First-principles data

Ag₇Pt₃(110) in No. 25, slab thickness = 9.2 Å / PBEsol (remark: doubtful) / electronic density of states near the Fermi level (within about 0.2 eV): 0.541 states/eV per atom